Calculated properties

1. tetragonal Ga5P2AsSb2 [I-4m2, #119]: PBEsol+D3 volume 23.8 Å³ per atom
2. monoclinic Ru3Ni3Ge2Si2 [Cm, #8], +1% (010) biaxial strain: MS-PBEl density of states within about 0.2 eV of the Fermi level 0.674 states/eV per atom